We ran rigid-ion Morse (force field) on CoZn2O3 (Cm) and found that its Voigt–Reuss–Hill shear modulus is 36.10 GPa, its E_VRH is 99.71 GPa, its VRH Poisson's ratio is 0.381, its longitudinal wave velocity of the polycrystalline aggregate is 5.801 km/s, its transverse acoustic velocity vT in polycrystalline form is 2.542 km/s and its θD from elastic constants is 375.6 K. When hexagonal GaN is calculated with GGA-PBEsol, the Voigt–Reuss–Hill shear modulus is 106.7 GPa, the E_VRH is 269.3 GPa, the c11 is 342.8 GPa, the c12 is 127.3 GPa and the c13 is 93.05 GPa. When GaN (P63mc) is measured, the shear modulus is 118 GPa, the Young's modulus is 294 GPa, the C11 is 390 GPa (wurtzite, single crystal, bulk), the C12 is 145 GPa (wurtzite, single crystal, bulk) and the C13 is 106 GPa (wurtzite, single crystal, bulk). We ran MACE-MPA-0 (machine-learned potential) on Mg4SnSiO8 (C2/m) and found that its Voigt–Reuss–Hill shear modulus is 73.72 GPa, its E_VRH is 188.7 GPa, its VRH Poisson's ratio is 0.280, its longitudinal wave velocity of the polycrystalline aggregate is 7.750 km/s, its transverse acoustic velocity vT in polycrystalline form is 4.286 km/s and its θD from elastic constants is 639.4 K. We ran PET-OMat-S (machine-learned potential) on Mn2PCl (P3m1) (remark: not the ground state; doubtful: it relaxed to a cell whose proportions differ from the given one's by over 8%) and found that its Voigt–Reuss–Hill shear modulus is 10.00 GPa, its E_VRH is 26.02 GPa, its c11 is 27.05 GPa, its c12 is 5.80 GPa, its c13 is 31.07 GPa and its c33 is 93.82 GPa. We ran PET-OMat-S (machine-learned potential) on Al5PAs2Sb2 (R3m) and found that its Voigt–Reuss–Hill shear modulus is 33.97 GPa, its E_VRH is 85.68 GPa, its c11 is 107.0 GPa, its c12 is 35.02 GPa, its c13 is 32.59 GPa and its c33 is 124.0 GPa. We ran LAK on wurtzite AlAs and found that its Voigt–Reuss–Hill shear modulus is 46.83 GPa, its E_VRH is 115.7 GPa, its c11 is 142.1 GPa, its c12 is 45.93 GPa and its c13 is 29.53 GPa. Experimentally, AlAs (F-43m) has a shear modulus of 44 GPa and a Young's modulus of 116 GPa. When MnZn (Pm-3m) is calculated with GGA-PBEsol (remark: doubtful), the Voigt–Reuss–Hill shear modulus is 52.67 GPa, the E_VRH is 140.7 GPa, the c11 is 158.3 GPa and the VRH Poisson's ratio is 0.336. We ran EAM (force field) on Au (Cmcm) (remark: doubtful) and found that its Voigt–Reuss–Hill shear modulus is 29.52 GPa, its E_VRH is 83.68 GPa, its ΔE vs. FCC is 9.53 meV/atom, its VRH Poisson's ratio is 0.417, its longitudinal wave velocity of the polycrystalline aggregate is 3.272 km/s and its transverse acoustic velocity vT in polycrystalline form is 1.232 km/s. In the lab, Au (Fm-3m) shows a Young's modulus of 78 GPa (isotropic), a longitudinal speed of sound of 3.291 km/s (298 K, quasi-isotropic) and a transverse speed of sound of 1200 m/s (293 K, hard-drawn). In the lab, Au (fcc, Fm-3m) shows a shear modulus of 28 GPa (polycrystal). In the lab, Au (phase not stated) shows a Poisson's ratio of 0.42 (form not known). When CrTaNb2N4 (R-3m) is calculated with MACE-MPA-0 (machine-learned potential), the Voigt–Reuss–Hill shear modulus is 53.21 GPa, the E_VRH is 150.5 GPa, the c11 is 381.6 GPa, the c12 is 228.9 GPa, the c13 is 273.1 GPa and the c33 is 332.2 GPa. We ran PET-OMat-S (machine-learned potential) on Au3AgSn4 (P2/m) and found that its Voigt–Reuss–Hill shear modulus is 18.86 GPa and its E_VRH is 51.85 GPa. We ran GGA-PBEsol on PbWSe4 (I41/a) and found that its Voigt–Reuss–Hill shear modulus is 8.53 GPa, its E_VRH is 23.71 GPa, its c11 is 60.31 GPa, its c12 is 34.32 GPa and its c13 is 29.60 GPa. When CdAl2SnO6 (P-3m1) is calculated with MACE-MPA-0+D3(BJ) (machine-learned potential), the Voigt–Reuss–Hill shear modulus is 50.60 GPa, the E_VRH is 133.0 GPa, the c11 is 254.4 GPa, the c12 is 118.1 GPa, the c13 is 104.9 GPa and the c33 is 99.09 GPa.